compound & system & functional & remark & initial-state Ga 1s binding-energy shift (relative to its element's mean in the defect-free film) [eV] & initial-state Ga 1s binding-energy shift (relative to the same atom without the defect) [eV] \\
\hline
amorphous In-Ga-Zn oxide (In:Ga:Zn = 1:4:1) & Ga atom (bonded to 4 O; 3.77 Å from the defect) at interstitial H (charge +1; as a hydroxyl; nearest metals Ga at 2.5 Å, Ga at 2.6 Å, Ga at 2.6 Å, Ga at 3.1 Å and Ga at 3.2 Å) & r²SCAN & not checked against measurements; a learned potential made the glass; without the cell's charged background, about 0.2 eV higher per unit of positive charge; with the core hole its sign may differ & 0.53 & 0.05 \\
amorphous indium gallium zinc oxide with an atomic ratio of In:Ga:Zn = 4:1:1 & Ga atom (bonded to 4 O; 3.30 Å from the defect) at interstitial H (charge -1; as a hydroxyl; nearest metals In at 2.6 Å, In at 2.7 Å, In at 2.7 Å, In at 3.0 Å and In at 3.1 Å) & r²SCAN & not checked against measurements; a learned potential made the glass; it may ionize in a larger cell; metals trap two of the electrons, and in HSE06 such forms are almost never as stable as charge +1; without the cell's charged background, about 0.2 eV higher per unit of positive charge; with the core hole its sign may differ & -0.20 & -0.08 \\
a-In-Ga-O (cation ratio In:Ga = 1:5) & Ga atom (bonded to 5 O; to 4 O without the defect; 3.50 Å from the defect) at interstitial H (charge -1; as H on metal; nearest metals Ga at 1.5 Å, In at 2.2 Å, Ga at 2.7 Å, Ga at 3.1 Å and Ga at 3.2 Å) & r²SCAN & not checked against measurements; a learned potential made the glass; usually not the lowest form at this charge; without the cell's charged background, about 0.2 eV higher per unit of positive charge; with the core hole its sign may differ & -0.33 & -0.10 \\
amorphous indium gallium zinc oxide with an atomic ratio of In:Ga:Zn = 1:3:6 & Ga atom (bonded to 4 O; 3.51 Å from the defect) at an O vacancy (charge +2; the missing O was bonded to 2 Ga and 1 Zn; nearest metals Ga at 1.6 Å, Ga at 2.0 Å, Zn at 2.4 Å, Ga at 3.3 Å and Zn at 3.3 Å) & r²SCAN & not checked against measurements; a learned potential made the glass; includes a lasting rearrangement of the glass; without the cell's charged background, about 0.2 eV higher per unit of positive charge; with the core hole its sign may differ & -0.49 & 0.04 \\
amorphous indium gallium zinc oxide with an atomic ratio of In:Ga:Zn = 2:3:1 & Ga atom (neighbours O at 1.85, 1.88, 1.89 and 1.91 Å; nearest metal Zn at 2.93 Å; 2.15 Å from the defect) at an O vacancy (charge +2; the missing O was bonded to 1 In and 2 Ga; nearest metals Ga at 1.9 Å, In at 2.0 Å, Ga at 2.2 Å, In at 2.9 Å and Ga at 3.6 Å) & r²SCAN & not checked against measurements; a learned potential made the glass; includes a lasting rearrangement of the glass; without the cell's charged background, about 0.2 eV higher per unit of positive charge; with the core hole its sign may differ & 0.47 & 0.49 \\
a-In-Ga-O (cation ratio In:Ga = 1:2) & Ga atom (bonded to 4 O; 3.52 Å from the defect) at an O vacancy (charge +2; the missing O was bonded to 2 Ga; nearest metals Ga at 2.2 Å, Ga at 2.7 Å, Ga at 2.9 Å, In at 3.4 Å and In at 3.5 Å) & r²SCAN & not checked against measurements; a learned potential made the glass; without the cell's charged background, about 0.2 eV higher per unit of positive charge; with the core hole its sign may differ & 0.21 & 0.08 \\
amorphous Ga2O3 & Ga atom (bonded to 4 O; 3.40 Å from the defect) at interstitial H (charge +1; as a hydroxyl; nearest metals Ga at 2.5 Å, Ga at 2.5 Å, Ga at 2.8 Å, Ga at 2.9 Å and Ga at 3.2 Å) & r²SCAN & not checked against measurements; a learned potential made the glass; includes a lasting rearrangement of the glass; without the cell's charged background, about 0.2 eV higher per unit of positive charge; with the core hole its sign may differ & 0.22 & 0.05 \\
a-Ga-Zn-O (cation ratio Ga:Zn = 1:1) & Ga atom (bonded to 4 O; 3.52 Å from the defect) at an O vacancy holding one H (charge -1; as H on metal; the missing O was bonded to 2 Ga and 1 Zn; nearest metals Ga at 1.8 Å, Ga at 1.8 Å, Zn at 2.4 Å, Zn at 3.0 Å and Zn at 3.3 Å) & r²SCAN & not checked against measurements; a learned potential made the glass; metals trap two of the electrons; without the cell's charged background, about 0.2 eV higher per unit of positive charge; with the core hole its sign may differ & -0.34 & -0.05 \\
low-density amorphous InGaZnO₄ (5.53 g/cm³) & Ga atom (neighbours O at 1.82, 1.83 and 1.87 Å; H at 1.64 Å; nearest metal Ga at 3.11 Å; 1.64 Å from the defect) at an O vacancy holding two H (charge 0; as two H on metals; the missing O was bonded to 3 In and 1 Ga; nearest metals Ga at 1.9 Å, In at 2.3 Å, In at 2.4 Å, In at 2.8 Å and Zn at 3.3 Å) & r²SCAN & not checked against measurements; a learned potential made the glass; includes a lasting rearrangement of the glass; with the core hole its sign may differ & 0.07 & 0.32 \\
a-In-Ga-O (cation ratio In:Ga = 1:1) & Ga atom (with a share of the trapped electrons; neighbours O at 1.91, 1.93 and 1.98 Å; nearest metal Ga at 2.45 Å; 2.26 Å from the defect) at an O vacancy holding one H (charge -1; as H on metal; the missing O was bonded to 2 In and 2 Ga; nearest metals Ga at 2.3 Å, In at 2.3 Å, Ga at 2.5 Å, In at 2.7 Å and Ga at 2.8 Å) & r²SCAN & not checked against measurements; a learned potential made the glass; it may ionize in a larger cell; metals trap two of the electrons, and in HSE06 such forms are almost never as stable as charge +1; without the cell's charged background, about 0.2 eV higher per unit of positive charge; with the core hole its sign may differ & -0.48 & -0.35 \\
amorphous Ga-Zn oxide (Ga:Zn = 2:1) & Ga atom (bonded to 4 O; 2.41 Å from the defect) at interstitial H (charge +1; as a hydroxyl; nearest metals Ga at 2.2 Å, Ga at 2.4 Å, Ga at 2.6 Å, Ga at 3.1 Å and Zn at 3.3 Å) & r²SCAN & not checked against measurements; a learned potential made the glass; without the cell's charged background, about 0.2 eV higher per unit of positive charge; with the core hole its sign may differ & 0.05 & 0.11 \\
a-Ga-Zn-O (cation ratio Ga:Zn = 5:1) & Ga atom (bonded to 5 O; 3.61 Å from the defect) at interstitial H (charge +1; as a hydroxyl; nearest metals Ga at 2.4 Å, Ga at 2.4 Å, Ga at 2.8 Å, Ga at 3.0 Å and Ga at 3.1 Å) & r²SCAN & not checked against measurements; a learned potential made the glass; without the cell's charged background, about 0.2 eV higher per unit of positive charge; with the core hole its sign may differ & 0.04 & 0.00 \\
amorphous In-Ga-Zn oxide (In:Ga:Zn = 3:2:1) & Ga atom (bonded to 4 O; 3.15 Å from the defect) at interstitial H (charge -1; as H on metal; nearest metals Zn at 1.7 Å, Zn at 1.8 Å, Ga at 3.1 Å, Zn at 3.1 Å and Ga at 3.2 Å) & r²SCAN & not checked against measurements; a learned potential made the glass; usually not the lowest form at this charge; without the cell's charged background, about 0.2 eV higher per unit of positive charge; with the core hole its sign may differ & 0.37 & -0.08 \\
amorphous indium gallium zinc oxide with an atomic ratio of In:Ga:Zn = 1:2:1 & Ga atom (neighbours O at 1.85, 1.92 and 1.92 Å; H at 1.53 Å; nearest metal Ga at 2.94 Å; 1.53 Å from the defect) at interstitial H (charge -1; as H on metal; nearest metals Ga at 1.5 Å, Zn at 2.3 Å, Ga at 3.1 Å, Ga at 3.2 Å and Ga at 3.2 Å) & r²SCAN & not checked against measurements; a learned potential made the glass; usually not the lowest form at this charge; without the cell's charged background, about 0.2 eV higher per unit of positive charge; with the core hole its sign may differ & 0.42 & 0.36 \\
a-Ga-Zn-O (cation ratio Ga:Zn = 1:2) & Ga atom (bonded to 4 O; 3.88 Å from the defect) at interstitial H (charge -1; as a hydroxyl; nearest metals Ga at 2.4 Å, Zn at 2.4 Å, Zn at 2.5 Å, Zn at 2.6 Å and Zn at 2.7 Å) & r²SCAN & not checked against measurements; a learned potential made the glass; metals trap two of the electrons, and in HSE06 such forms are almost never as stable as charge +1; without the cell's charged background, about 0.2 eV higher per unit of positive charge; with the core hole its sign may differ & 0.09 & 0.29 \\
a-Ga-Zn-O (cation ratio Ga:Zn = 1:5) & Ga atom (bonded to 4 O; 3.54 Å from the defect) at an O vacancy (charge +2; the missing O was bonded to 4 Zn; nearest metals Zn at 2.0 Å, Zn at 2.2 Å, Zn at 2.6 Å, Zn at 2.9 Å and Zn at 3.3 Å) & r²SCAN & not checked against measurements; a learned potential made the glass; without the cell's charged background, about 0.2 eV higher per unit of positive charge; with the core hole its sign may differ & 0.36 & 0.25 \\